First-principles data

(110) FeRh2In surface (space group Fm-3m), film thickness 4.4 Å by vdW-DF-cx → work function 4.51 eV
SrAl4O7 (strontium dialuminate) (space group C2/c), substitutional H on the O site (site 1 of 4), on 1 of 28 sublattice sites by r2SCAN+D3(BJ) → substitution energy 7.75 eV
Y3In4 (space group R-3), substitutional Zn on the In site (8-fold site), on 1 of 16 sublattice sites by r2SCAN+SOC → substitution energy 0.31 eV
TiWO4 (space group C2/m) by PET-OMAD-S+D3(BJ) (machine-learned potential) → volume 12.0 Å³/atom
CrTi3C2N2 (space group P4mm) by HSE06 → density of states within about 0.4 eV of the Fermi level 0.152 states/eV per atom, largest spin moment on one atom 2.462 μB
MgCr2Te4 (space group I41/amd), Co substituting for Cr, 1 in 8 by HSE06 (remark: doubtful: it includes the strain energy of another functional's geometry) → substitution energy 1.29 eV
(110) Cd2OTe surface (space group I-42d), film thickness 8.2 Å by r2SCAN+rVV10 → surface energy 0.59 J/m2
MgCdS2 (space group P-4m2), neutral S vacancy, 32-atom cell, from the pure elements by r²SCAN → formation energy 3.57 eV
LaPdAl11 (space group P-1), neutral Al vacancy (next to 9 Al, 2 La and 1 Pd), supercell size: 26 atoms by OFR2 → density of states within about 0.4 eV of the Fermi level 0.435 states/eV per atom
Y3Rh (space group Pnma), (100) surface, 7.1 Å film by PBEsol → surface energy 1.29 J/m2
La2Ti2O7 (lanthanum dititanate) (space group C2/m) by r2SCAN+rVV10 → formation energy -3.58 eV/atom
Mg4Zr2Ag3AuGa4 (space group Pm) by PBEsol → volume 18.7 Å³/atom
ZrTi2PdO (space group I4/mcm), substitutional N on the O site, on 1 of 6 sublattice sites by HISS → density of states within about 0.4 eV of the Fermi level 0.549 states/eV per atom
Sr4Sb2O (space group I4mm), (100) surface, 12.3 Å film by r²SCAN → work function 2.98 eV
Ni3InSnS2 (space group R-3m) by optB86b-vdW → density of states within about 0.4 eV of the Fermi level 0.494 states/eV per atom
Hf2Zr2Al3 (space group P6/mmm) by r2SCAN+SOC → density of states within about 0.4 eV of the Fermi level 0.519 states/eV per atom